compound & space group & case & functional & remark & result \\
\hline
a-SiO$_2$ functionalized with OH at 4.1 groups/nm² & - & C atom (in a molecule with no bond to the surface; bonded to 3 H and Si; one of 3 alike) of intact adsorbed SiMe3(OEt), surface coverage 0.69 nm⁻² & HSE06 ΔSCF on r²SCAN+rVV10 geometries & its lab check passed, but had no case like this; one small patch, and a learned potential made the glass; the surface is metastable, as it has a lower form & C 1s XPS binding energy referred to the vacuum level of the surface before adsorption and calibrated to a single measured peak 289.47 eV \\
4H-SiC & P63mc & Ta on Si's site, 4H polytype, quasi-cubic (k) Si site, charge +1, no free-carrier scattering, averaged over directions & PBEsol (partly with r²SCAN force constants) + T-matrix and Boltzmann transport & the same calculation in r2SCAN missed its lab check on dopants that give free carriers; the defect's scattering is probably a little low; rough, as it's largely extrapolated to long waves; from a small supercell, whose images affect the defect strongly & lattice thermal conductivity (LTC) with 1 × 10^21 defects/cm^3 at T = 300 K 36.3 W/(m K) \\
a-InGaZnO$_4$ model prepared by cooling at 3 K/ps & - & O atom (neighbours Zn at 1.94 Å (which has 4 O), Zn at 2.05 Å (4 O), In at 2.19 Å (6 O), Zn at 2.22 Å (5 O); 2.35 Å from the defect) at interstitial H (charge 0; as H on metal; nearest metals Zn at 1.8 Å, Zn at 2.1 Å, In at 2.6 Å, Zn at 2.8 Å and In at 3.1 Å) & HSE06 on r²SCAN geometries & a learned potential made the glass; the structure isn't a minimum in HSE06; this form is never the stable one in HSE06 & Fermi contact coupling A$_{iso}$ of ¹⁷O -17.7 MHz; smallest-magnitude principal component of the oxygen-17 hyperfine interaction 0.2 MHz; principal ¹⁷O HFCC (middle in magnitude) 0.5 MHz; ¹⁷O HFC tensor principal value of greatest magnitude -53.7 MHz \\
gas-phase dissociative ionization e⁻ + Ru(allyl)Cl(CO)2 → Ru(allyl)(CO)2 + Cl⁺ + 2 e⁻ & - & - & ωB97M-V//ωB97X-D3(BJ) & not checked against measurements & thermochemical threshold E$_{th}$(0 K) 16.06 eV \\
clean (0001) surface of ruthenium & - & reaction C2H3O2* → CH3* + CO2 at a full inhibitor layer of acetic acid (bound by AcOH → C2H3O2* + ½ H2; 7.6 per nm²), 1.57 nm² periodic slab model & r²SCAN+rVV10 & other bonds change too & C-C distance at the transition state, for a bond that the reaction breaks 2.22 Å; O-Ru interatomic distance at the TS geometry (shorter of two bonds broken in the reaction) 2.14 Å; oxygen–ruthenium distance in the transition state for the longer of the two such bonds broken in the reaction 2.14 Å; lower bound on the imaginary frequency of the transition state 344 cm⁻¹; zero-point energy correction to the activation energy -0.08 eV \\
zircon-type HfSiO$_4$ & - & nearest-neighbor Al$_{\mathrm{Si}}$–H$_{\mathrm{i}}$ pair, charge 0, C1 symmetry, local vibrational mode: the highest of 4, mainly a stretch of O-H & RPBE at r²SCAN's lattice & rough, as the stretch pulls hard on its neighbours & ν$_{harm}$ 3254 cm⁻¹ \\
aminated monoclinic HfO$_2$(001) (bridging NH$_2$: 3.8 nm⁻², bridging OH: 3.8 nm⁻²) & - & Mo atom (in ClMoO2; bonded to 2 O and Cl, and to 2 O and N of the surface) of the adsorbed product of the step N-H* + MoO2Cl2 → N-MoO2Cl* + HCl, surface coverage 0.95 nm⁻² & HSE06 ΔSCF on r²SCAN+rVV10 geometries & its lab check passed, but had no case like this; the surface is metastable, as it has a lower form; its calibration, in a metal, may not carry over; the product may have lower forms; less sure, as electrons probably drifted into a level that the hole pulls down; functionals disagree widely; less sure for a transition metal in a compound & Mo 3d5/2 XPS binding energy referred to the vacuum level of the surface before adsorption and calibrated to a single measured peak 237.24 eV \\
diamond cubic Si & - & nearest-neighbor v$_{\mathrm{Si}}$–v$_{\mathrm{Si}}$ pair, charge +1, spin 1/2, about C2h symmetry, nucleus: Si with 3 Si at 2.33 to 2.34 Å, with the most spin, mean of 2 alike & DFT-HSE06 & the ground state is unsure; not the lowest state that a search found; the isotropic part lacks core polarization & ²⁹Si isotropic hyperfine coupling constant -186 MHz; ²⁹Si anisotropic hyperfine parameter b (with A∥ = a + 2b) -35.8 MHz \\
gas-phase reaction ScCl3 + H2O → ScCl2(OH) + HCl & - & - & PBE0-D3(BJ)//ωB97M-V & not checked against measurements; the saddle lies below the separated products; the reactants first form a complex; a lower saddle may have been missed; the barrier from the reactants' complex may be much higher & enthalpy of activation, ΔH‡, at T = 298 K for a single step, with separated reactants as the zero of enthalpy -28.0 kJ mol⁻¹ \\
a-Al$_2$O$_3$ with 7.2 F/nm² & - & reaction Al* + 3 F* + pyridine(g) → Al vacancy + AlF3(py)(g) (py = pyridine) at a top Al atom (originally bonded to 2 O and 2 F), in-plane supercell area: 1.11 nm2 & rev-vdW-DF2//r²SCAN+rVV10 & not checked against measurements; one patch of a glass that a learned potential made; the surface is metastable, as it has a lower form & net reaction energy per atom removed 0.92 eV \\
Ca/Ta co-substituted wurtzite AlN with cation-site fractions of 16.7% Ca and 8.33% Ta & - & fully relaxed, single Al$_{36}$Ca$_8$Ta$_4$N$_{48}$ SQS & DFT-PBEsol & - & κ$_⊥$ (static, perpendicular to c, fixed strain) 10.04; ε$_∥$(0) for E ∥ c at fixed strain 11.94 \\
bare Mo(110) & - & O atom (bonded to H, and to 3 Mo of the surface) of intact adsorbed OH, coverage 0.89 per nm² & r²SCAN on r²SCAN+rVV10 geometries & - & Q$_{Bader}$ of O (ground state) -1.33 e; Bader charge on O in the core-hole state, including the charge of the hole -0.94 e; ΔN$_{Bader}$ of the adsorbate (core-hole state minus ground state, overestimates charge transfer) 0.45 \\
Cl–Ba pair (neutral atoms, isolated) & - & lowest electronic state found, unrestricted calculation & scalar-relativistic r²SCAN & - & excess of α over β electrons at an interatomic distance of 0.8 Å 1; excess of α over β electrons at an interatomic distance of 0.9 Å 1; excess of α over β electrons at an interatomic distance of 1 Å 1; excess of α over β electrons at an interatomic distance of 1.1 Å 3; excess of α over β electrons at an interatomic distance of 1.2 Å 3; excess of α over β electrons at an interatomic distance of 1.3 Å 3 \\
β-Si3N4(0001) with 6.0 NH2 and 6.0 NH per nm² & - & etch step (*N)2(*NH)SiH + HF(g) → (*N)2SiHF···*NH2 (HF adding across the Si-N back bond (to *NH)), 1.50 nm² cell & r²SCAN+rVV10 & charges from the smooth valence density & net Bader charge on the atoms originating from the gas at the transition state -0.29 e; total QTAIM charge of the gas-derived atoms with the reaction products adsorbed -0.37 e \\
gas-phase reaction Al(CH3CH(CH3)O)(CH3)2 + cyclo[OSiH2OSiH2OSiH2] → Al(OSiH2OSiH2OSiH2CH3)(CH3CH(CH3)O)(CH3) & - & second reactant: a molecular model of a siloxane ring of three Si; surface modeled: silica & PW6B95-D3(BJ)//ωB97X-D3(BJ) & not checked against measurements; the new group bends back onto the metal, which a surface may not allow & ΔH$_{rxn}$ at 298 K -130.8 kJ mol⁻¹ \\